Computed values

monoclinic silver rhodium telluride AgRhTe₄(010) slab (space group #14)
functional: RPBE
remark: on (010), next to Te
RPBE energy barrier for dissociative chemisorption of O₂(g): 0.78 eV

tetragonal calcium scandium platinum arsenide Ca₂ScPt₇As₃(001) slab (space group #119)
functional: RPBE
remark: on the Ca side of (001)
RPBE energy barrier for dissociative chemisorption of O₂(g): 0.00 eV

CuAu-I-type MnPd(101) slab
functional: RPBE
remark: on (101), nearest to Mn
RPBE energy barrier for dissociative chemisorption of O₂(g): 0.05 eV

rhombohedral Pd₃Ag₅ intermetallic (space group #166), (10-11) facet
functional: RPBE
remark: on the PdAg side of (10−11), next to Ag and Pd
RPBE energy barrier for dissociative chemisorption of O₂(g): 0.87 eV
RPBE activation energy for O₂* dissociation: 1.15 eV
RPBE transition-state energy for O₂ dissociation: 0.87 eV
final-state energy E_FS for O₂ dissociation (adjacent fragments, RPBE): 0.45 eV

Pd7B3 (space group P63mc), (10-10) surface
functional: RPBE
remark: on (10−10), next to Pd
RPBE energy barrier for dissociative chemisorption of O₂(g): 0.04 eV

tetragonal platinum lead silicide Pt₅PbSi(001) slab (space group #123)
functional: RPBE
remark: on the Pt side of (001), nearest to Pt
RPBE energy barrier for dissociative chemisorption of O₂(g): 0.03 eV

HfCu (space group P4/nmm), (110) surface
functional: the study of a molecule's splitting in DFT (RPBE, on a path from the gas that only a learned potential relaxed)
remark: on (110)
RPBE energy barrier for dissociative chemisorption of O₂(g): 0.00 eV

orthorhombic palladium copper antimonide Pd₄Cu₃Sb(100) slab (space group #51)
functional: RPBE
remark: on the PdCu side of (100), next to Cu and Pd
RPBE energy barrier for dissociative chemisorption of O₂(g): 0.08 eV
RPBE activation energy for O₂* dissociation: 0.37 eV
RPBE transition-state energy for O₂ dissociation: 0.07 eV
final-state energy E_FS for O₂ dissociation (adjacent fragments, RPBE): -1.48 eV

Pt5Ge2 (space group C2/c), (100) surface
functional: RPBE
remark: on (100), next to Ge and Pt
RPBE energy barrier for dissociative chemisorption of O₂(g): 0.60 eV
final-state energy E_FS for O₂ dissociation (adjacent fragments, RPBE): -1.39 eV
RPBE transition-state energy for O₂ dissociation: 0.59 eV

umangite (Cu₃Se₂), (001) facet
functional: RPBE
remark: on (001), next to Cu and Se
RPBE energy barrier for dissociative chemisorption of O₂(g): 1.08 eV
final-state energy E_FS for O₂ dissociation (adjacent fragments, RPBE): 0.17 eV

triclinic Pd₄Ag₇Au intermetallic (space group #2), (1-21) facet
functional: RPBE
remark: on (1−21), next to Ag and Pd
RPBE energy barrier for dissociative chemisorption of O₂(g): 0.67 eV
RPBE activation energy for O₂* dissociation: 0.88 eV
RPBE transition-state energy for O₂ dissociation: 0.67 eV
final-state energy E_FS for O₂ dissociation (adjacent fragments, RPBE): -0.63 eV

orthorhombic palladium boride Pd₃B(010) slab (space group #62)
functional: RPBE
remark: on (010), nearest to B and Pd
RPBE energy barrier for dissociative chemisorption of O₂(g): 0.52 eV

MgAg6Zn6 (space group R-3), (13-41) surface
functional: RPBE
remark: on (13−41)
RPBE energy barrier for dissociative chemisorption of O₂(g): 0.00 eV

rhombohedral La₃Pd₄ intermetallic (space group #148), (14-50) facet
functional: RPBE
remark: on (14−50)
RPBE energy barrier for dissociative chemisorption of O₂(g): 0.00 eV

trigonal Pt₃Be₂ intermetallic (space group #164), (10-12) facet
functional: the study of a molecule's splitting in DFT (RPBE, on a path from the gas that only a learned potential relaxed)
remark: on (10−12)
RPBE energy barrier for dissociative chemisorption of O₂(g): 0.00 eV

tetragonal calcium platinum aluminum arsenide Ca₂Pt₇AlAs₃(116) slab (space group #119)
functional: RPBE
remark: on (116), nearest to Al
RPBE energy barrier for dissociative chemisorption of O₂(g): 0.08 eV